We ran OFR2 on Cd<sub>3</sub>Mg<sub>2</sub>S<sub>3</sub>Se<sub>2</sub> (R3m, rhombohedral) ((0001) biaxial strain, ε = -3%) and found that its strain energy is 14.31 meV/atom and its average in-plane normal stress (+ tensile, − compressive) is -2.948 GPa. We ran r²SCAN on CdGeNa<sub>2</sub>Se<sub>2</sub>Te<sub>2</sub> (C2, monoclinic) and found that its minimum optical phonon frequency ω<sub>min</sub> at the Γ point (imaginary modes negative) is 49.95 cm⁻¹. When CoGa<sub>2</sub>Rh<sub>3</sub> (P-3m1, trigonal) is calculated with PBEsol (remark: without LO-TO splitting), the top zone-centre optical mode is 229 cm⁻¹. We ran PET-OMat-S (machine-learned potential) on FK<sub>2</sub>O<sub>2</sub>Ru (P-3m1, trigonal) and found that its C<sub>44</sub> is 38.99 GPa, its ν<sub>H</sub> is 0.290, its longitudinal acoustic velocity (polycrystalline average) is 5.476 km/s, its transverse elastic wave velocity in the polycrystal is 2.979 km/s and its θ<sub>D</sub> from elastic constants is 405.2 K.